Calculated properties

thermal Mo ALD on Mo(321) with [MoO2(acac)2] as precursor and Al(CH3)3 as co-reactant, doses: 10 Pa for 2 s then 100 Pa for 10 s, with 5 s purges, acac: acetylacetonate by a mean-field microkinetic model on r2SCAN+rVV10//rev-vdW-DF2 (worse than guessing on published processes) (remark: this model missed its lab check; every site acts as a step edge in the model; the precursor already loosens a ligand as it lands; the model has no sink for the precursor's carbon, so any that stays limits growth; saturation is unsure, as dense layers rebuild the surface; no growth of Mo, with solid Al2O3 favoured; that may be false, as this functional puts deposition too far uphill) => net per-cycle Mo growth at 200 °C 0.00 atoms/nm², net per-cycle Mo growth at 300 °C 0.00 atoms/nm²
thermal MoCl5–Si3H8 ALD cycle for MoSi2 on the Mo/Si-terminated (110) face of tetragonal MoSi2, doses: 10 Pa for 2 s then 100 Pa for 10 s, with 5 s purges by a mean-field microkinetic model on optB88-vdW//rev-vdW-DF2 (worse than guessing on published processes) (remark: this model missed its lab check; some by-products' volatility is assumed; self-limited growth; the amount may depend on the film's assumed reach) => net per-cycle Mo growth at 400 °C 5.6 atoms/nm², net per-cycle Si growth at 400 °C 11 atoms/nm²
thermal atomic layer deposition of Mo5Si3 from MoCl5 followed by SiH2Cl2 on the Si-terminated Mo5Si3(110) surface, doses: 10 Pa for 2 s then 100 Pa for 10 s, with 5 s purges by a mean-field microkinetic model on r2SCAN+rVV10//rev-vdW-DF2 (worse than guessing on published processes) (remark: this model missed its lab check; some by-products' volatility is assumed; no growth of Mo5Si3; that may be false, as this functional puts deposition too far uphill; the amount may depend on the film's assumed reach) => net per-cycle Mo growth at 300 °C 0.00 atoms/nm², net per-cycle Si growth at 300 °C 0.00 atoms/nm², net per-cycle Mo growth at 400 °C 0.00 atoms/nm², net per-cycle Si growth at 400 °C 0.00 atoms/nm²
thermal ALD of Mo2N on Mo/N-terminated β-Mo2N(001) from MoOCl4, then H2, then NH3, doses: 10 Pa for 2 s then 100 Pa for 10 s then 100 Pa for 10 s, with 5 s purges by a mean-field microkinetic model on rev-vdW-DF2 (worse than guessing on published processes) (remark: this model missed its lab check; the model lacks some of a nitride's states, so a lack of growth may be false; saturation is unsure, as dense layers rebuild the surface; no growth of Mo2N; that may be false, as this functional puts deposition too far uphill) => net per-cycle Mo growth at 100 °C 0.00 atoms/nm², net per-cycle N growth at 100 °C 0.00 atoms/nm², net per-cycle Mo growth at 200 °C 0.00 atoms/nm², net per-cycle N growth at 200 °C 0.00 atoms/nm², net per-cycle Mo growth at 300 °C 0.00 atoms/nm², net per-cycle N growth at 300 °C 0.00 atoms/nm²